Computed values

1. amorphous GaZnO_x (Ga/Zn = 1/5), O atom (bonded to 2 Ga and 2 Zn; 2.59 Å from the defect) at an O vacancy holding one H (charge -1; as H on metal; the missing O was bonded to 1 Ga and 3 Zn; nearest metals Ga at 1.6 Å, Zn at 1.8 Å, Zn at 2.1 Å, Zn at 2.7 Å and Ga at 3.2 Å): LAK on r²SCAN geometries (remark: such values missed their lab check; a learned potential made the glass; metals trap two of the electrons, and in HSE06 such forms are almost never as stable as charge +1; the sign means little, as η is near 1) ¹⁷O QCC (C_Q) 2.28 MHz
2. tin-doped Hf₀.₅Zr₀.₅O₂ in the polar Pca2_1 phase, Sn on 6.25% of cation sites, (111) film, +2% biaxial strain, Hf₁₅Zr₁₅Sn₂O₆₄ SQS cell, homogeneous polarization switching with polar and spacer layers interchanged: DFT-LDA (remark: the same calculation in r2SCAN+rVV10 missed its lab check; another path to the same state is lower; real films switch at far lower fields) intrinsic coercive field from the maximum slope of the switching path, forward 15.5 MV/cm, intrinsic coercive field from max. dE/dP along the path, backward switching 15.6 MV/cm
3. sinoite (disilicon dinitride oxide), point defect Ca_Si: DD-RSH-CAM (remark: this charge state isn't settled) distance between Ca and its nearest neighbor O in the +1 charge state 2.09 Å, calcium displacement from the lattice site in the +1 charge state 2.57 Å
4. Ag-for-Al substitution at the Σ5 (310)[001] symmetric tilt grain boundary in RhAl of CsCl type, one impurity atom per 0.84 nm²: r²SCAN (remark: not checked against measurements) Rice-Wang strengthening energy per solute atom (positive = strengthening, negative = embrittling), solute in its most stable site on either fracture surface -0.30 eV, W_sep(segregated) − W_sep(clean), solute at the lowest-energy site on either fracture surface -0.06 J/m2, energy to transfer the solute from a substitutional site in bulk RhAl to its most stable site on either fracture surface -0.91 eV
5. As on Ga's site near the interface of HfO2 on GaAs(110), 1.1 Å into the GaAs from interface 2, the lower (110) face of GaAs against HfO2, at a site bonded to 3 As + 1 O: TASK (remark: one site in one model; includes a wider rearrangement of the stack; the defect moves or rebonds away from this site; not converged with the cell's size; the same calculation in HSE06 missed its lab check) effective electron correlation energy, U_eff, of the defect in charge state -1 -0.54 eV, effective electron correlation energy, U_eff, of the defect in charge state -2 0.97 eV, effective electron correlation energy, U_eff, of the defect in charge state -3 -0.07 eV
6. a-In–Ga–Zn–O with cation ratio In:Ga:Zn = 1:4:1, O atom (neighbours Ga at 1.82 Å (which has 4 O), Ga at 1.85 Å (4 O), Ga at 1.97 Å (6 O)), melt-quench model no. 8, without defects, 1 eV smearing, energy calibration from the experimental ZnO peak position: r²SCAN with a full core hole (remark: such values missed their lab check; a learned potential made the glass) E_onset (O K-edge, σ = 0.25 Mb) 532.74 eV, normalized first moment of the O K-edge XAS spectrum over 528–548 eV 538.85 eV, O K-edge NEXAFS peak position (1st of 3) 534.8 eV, O K-edge photoabsorption peak location (no. 2 of 3) 538.0 eV, O K-edge absorption peak energy (3rd of 3 peaks) 540.1 eV
7. β-Si₃N₄(0001) functionalized with OH at 6.0/nm² and NH at 6.0/nm², gain peak (mostly the antisymmetric deformation of CH3 bonded to N; the 2nd highest in wavenumber of 3 such) in the infrared difference spectrum (after less before, reacting groups only, field normal to the surface, 20 cm-1 line width) of the step O-H* + Hf(NMe2)4 → O-Hf(NMe2)3* + HNMe2, in-plane cell area of 1.5 nm²: r²SCAN+rVV10 (remark: such values missed their lab check in r2SCAN+rVV10; the product may have lower forms) harmonic wavenumber 1468 1/cm
8. CHF₃ adsorbed at the bare (001) face of monoclinic HfO₂, not dissociated, surface concentration 0.95E14 cm-2: r²SCAN+rVV10 (remark: not checked against measurements; the surface is metastable, as it has a lower form; a bond of the surface opens) adsorption energy, negative when adsorption is favourable -0.74 eV
9. amorphous InGaO_x (In/Ga = 1/1), O atom (bonded to 1 In and 2 Ga at 1.84 to 2.18 Å), melt-quench model no. 6, without defects: HSE06 on r²SCAN geometries (remark: such values missed their lab check; a learned potential made the glass) ¹⁷O QCC (C_Q) 4.26 MHz
10. AlN(101̄0) fully covered with Al-NH₂ and N-H groups (one NH₂ per top Al, one H per top N), surface N atom (bonded to 2 H and Al, and to Mo of the adsorbate; donating an H bond to N; level with the adsorbate-free surface's top heavy atom) beside intact adsorbed MoO2Cl2, at a coverage of 1.08/nm²: r²SCAN+rVV10 smallest bonded N–H distance 1.02 Å, largest bonded N–H distance 1.03 Å, bond length d(N-Al) 1.88 Å, nitrogen–molybdenum bond distance to the adsorbate 2.22 Å, H···N hydrogen-bond length (as donor) 2.22 Å
11. hafnium zirconate (HfZrO₄) (Pc, No. 7), Ta_Hf–v_Zr pair, polar orthorhombic phase, alternating Hf/Zr (001) layers, charge state -1: r²SCAN (remark: such values missed their lab check) initial-state ΔBE(O 1s) vs. defect-free crystal (single atom at r = 1.4 Å from defect center) -0.29 eV, initial-state ΔBE(O 1s) vs. defect-free crystal (single atom at r = 1.5 Å from defect center) -0.26 eV, initial-state ΔBE(O 1s) vs. defect-free crystal (single atom at r = 2.5 Å from defect center) 1.89 eV, initial-state ΔBE(O 1s) vs. defect-free crystal (single atom at r = 2.6 Å from defect center) 0.29 eV, oxygen 1s initial-state core-level shift (CLS) in binding energy with respect to the pristine crystal, for the one atom with the lower value among 2 inequivalent types 2.8 Å from the center of the defect -0.92 eV, initial-state chemical shift of the oxygen 1s binding energy, referenced to the perfect lattice, for the atom with the higher value of 2 distinct kinds lying 2.8 Å from the centre of the defect 1.10 eV
12. In₂O₃ with an amorphous structure, O atom (bonded to 4 In; 3.02 Å from the defect) at interstitial H (charge -1; as H on metal; nearest metals In at 1.9 Å, In at 2.8 Å, In at 2.8 Å, In at 3.1 Å and In at 3.5 Å): LAK on r²SCAN geometries (remark: such values missed their lab check; a learned potential made the glass; usually not the lowest form at this charge; the sign means little, as η is near 1) ¹⁷O QCC (C_Q) -1.99 MHz